When Y3Sc2N5 (space group R-3m) is calculated with PET-OMAD-S+D3(BJ) (machine-learned potential), the elastic tensor component C44 is 146.9 GPa. We ran PBEsol on Sn2CdSeTe2 (space group P3m1) (on the lattice of Sn2GeSeTe2) and found that its elastic tensor component C44 is 25.59 GPa, its Hill-averaged Poisson ratio is 0.328, its polycrystalline longitudinal sound velocity is 3.484 km s⁻¹, its polycrystalline transverse sound velocity is 1.761 km s⁻¹ and its Debye temperature derived from elastic moduli is 193.9 K. When tetragonal Cd₂SSe (space group P4/mmm, #123) is calculated with PET-OMAD-S (machine-learned potential), the elastic tensor component C44 is 26.75 GPa. We ran MACE-MPA-0 (machine-learned potential) on trigonal Ni₂RuSi₆ (space group P3̄m1, #164) and found that its elastic tensor component C44 is 36.81 GPa, its Hill-averaged Poisson ratio is 0.407, its polycrystalline longitudinal sound velocity is 6.226 km s⁻¹, its polycrystalline transverse sound velocity is 2.462 km s⁻¹ and its Debye temperature derived from elastic moduli is 344.5 K. We ran MACE-MPA-0 (machine-learned potential) on Mg2ZrSiO6 (space group R3) and found that its elastic tensor component C44 is 76.78 GPa, its Hill-averaged Poisson ratio is 0.245, its polycrystalline longitudinal sound velocity is 7.775 km s⁻¹, its polycrystalline transverse sound velocity is 4.519 km s⁻¹ and its Debye temperature derived from elastic moduli is 685.7 K. When trigonal Sn₄Cu₂AuCo (space group P3m1, #156) is calculated with PET-OMat-S (machine-learned potential), the elastic tensor component C44 is 39.87 GPa, the Hill-averaged Poisson ratio is 0.350, the polycrystalline longitudinal sound velocity is 3.660 km s⁻¹, the polycrystalline transverse sound velocity is 1.759 km s⁻¹ and the Debye temperature derived from elastic moduli is 218.2 K. When tetragonal In₂AgCoBa (space group I4mm, #107) is calculated with SevenNet-0 (machine-learned potential), the elastic tensor component C44 is 16.50 GPa, the Hill-averaged Poisson ratio is 0.365, the polycrystalline longitudinal sound velocity is 3.036 km s⁻¹, the polycrystalline transverse sound velocity is 1.401 km s⁻¹ and the Debye temperature derived from elastic moduli is 159.6 K. When tetragonal BiCaSr (space group I4/mmm, #139) is calculated with SevenNet-0 (machine-learned potential), the elastic tensor component C44 is 7.44 GPa, the Hill-averaged Poisson ratio is 0.324, the polycrystalline longitudinal sound velocity is 2.702 km s⁻¹, the polycrystalline transverse sound velocity is 1.379 km s⁻¹ and the Debye temperature derived from elastic moduli is 138.0 K. When tetragonal FeMnBa₂O₆ (space group P4/mmm, #123) is calculated with SevenNet-0 (machine-learned potential), the elastic tensor component C44 is 75.88 GPa, the Hill-averaged Poisson ratio is 0.303, the polycrystalline longitudinal sound velocity is 5.732 km s⁻¹, the polycrystalline transverse sound velocity is 3.045 km s⁻¹ and the Debye temperature derived from elastic moduli is 430.1 K. We ran PBEsol on L12 Pt3Sn (space group Pm-3m) and found that its elastic tensor component C44 is 79.23 GPa, its Hill-averaged Poisson ratio is 0.364, its polycrystalline longitudinal sound velocity is 4.221 km s⁻¹, its polycrystalline transverse sound velocity is 1.953 km s⁻¹ and its Debye temperature derived from elastic moduli is 259.5 K. When Ti2Ni2GaP (space group R3m) is calculated with PET-OMat-S+D3(BJ) (machine-learned potential), the elastic tensor component C44 is 80.70 GPa. As measured, Mo (Im-3m) has a C44 of 110 GPa (bcc), a Poisson's ratio of 0.321 (bcc, 293 K), a longitudinal speed of sound of 6.44 km/s (polycrystal), a transverse speed of sound of 3.48 km/s and a Debye temperature of 459 K (b.c.c., 0 K). When Mo (space group Im-3m) is calculated with WC, the elastic tensor component C44 is 106.6 GPa, the Hill-averaged Poisson ratio is 0.304, the polycrystalline longitudinal sound velocity is 6.538 km s⁻¹, the polycrystalline transverse sound velocity is 3.470 km s⁻¹ and the Debye temperature derived from elastic moduli is 464.2 K.